Formula  System  Theory  Remark  Thermodynamic threshold energy at 0 K [eV]
gas-phase ion-pair formation e⁻ + NbMe4 → NbMe3⁺ + CH3⁻ + e⁻  -  PBE0-D3(BJ)//ωB97X-D3(BJ)  not checked against measurements  9.26
GaF2(C2H4) + F⁻ channel of DEA to gaseous GaF3(C2H4)  -  r²SCAN-D4//ωB97X-D3(BJ)  not checked against measurements  1.79
gas-phase dissociative electron attachment e⁻ + AlH2(NMe3) → AlH2⁻ + NMe3  -  ωB97M-V//ωB97X-D3(BJ)  not checked against measurements  0.02
Hf(OH) + O⁻ channel of DEA to gaseous HfO(OH)  -  r²SCAN-D4//ωB97X-D3(BJ)  not checked against measurements  6.26
gas-phase dissociative ionization e⁻ + ZnMe2(PH3) → ZnMe2 + PH3⁺ + 2 e⁻  -  PBE0-D3(BJ)//ωB97X-D3(BJ)  not checked against measurements  9.81
dissociative attachment process e + CoHF2 → F + CoHF⁻ in the gas phase  -  PBE0-D3(BJ)//ωB97X-D3(BJ)  not checked against measurements  2.03
gas-phase dissociative electron attachment e⁻ + AlMe2(hfac) → AlMe2 + hfac⁻  hfac: hexafluoroacetylacetonato  PBE0-D3(BJ)//ωB97X-D3(BJ)  not checked against measurements  1.85
the gas-phase dissociative ionization e⁻ + MoCpCl(CO)3 → MoCl(CO)3 + Cp⁺ + 2 e⁻  -  PBE0-D3(BJ)//ωB97X-D3(BJ)  not checked against measurements  11.54
the gas-phase dissociative ionization e⁻ + C6HF5 → C6HF4⁺ (SMILES Fc1[c]cc(F)c(F)c1F) + F + 2 e⁻  parent molecule: pentafluorobenzene  PBE0-D3(BJ)//ωB97X-D3(BJ)  -  14.61
gas-phase dissociative ionization e⁻ + SiH2(iPr) → SiH(iPr)⁺ + H + 2 e⁻  -  B2GP-PLYP-D3(BJ)//ωB97X-D3(BJ)  not checked against measurements  10.69
CF2 + Br⁻ channel of DEA to gaseous CF2Br  -  r²SCAN-D4//ωB97X-D3(BJ)  not checked against measurements  -1.50
dipolar dissociation (DD) channel e⁻ + CClBr2I → Cl⁻ + [CBr2I]⁺ + e⁻ (gas phase)  -  PBE0-D3(BJ)//ωB97X-D3(BJ)  not checked against measurements  6.95
fragmentation of an isolated Zr(OH)2 molecule into Zr(OH)⁻ and OH upon electron attachment  -  PBE0-D3(BJ)//ωB97X-D3(BJ)  not checked against measurements; a ground state's spin is unsure  4.86
the gas-phase dissociative ionization e⁻ + GeH3(CF3) → GeH2(CF3) + H⁺ + 2 e⁻  -  B2GP-PLYP-D3(BJ)//ωB97X-D3(BJ)  not checked against measurements  17.14
the gas-phase dissociative ionization e⁻ + PFCl2 → PCl2 + F⁺ + 2 e⁻  -  PBE0-D3(BJ)//ωB97X-D3(BJ)  not checked against measurements  22.25
gas-phase dissociative electron attachment e⁻ + 4-FC6H4NH2 → C6H6N⁻ (SMILES Nc1cc[c]cc1) + F  parent molecule: 4-fluoroaniline  B2GP-PLYP-D3(BJ)//ωB97X-D3(BJ)  not checked against measurements  4.42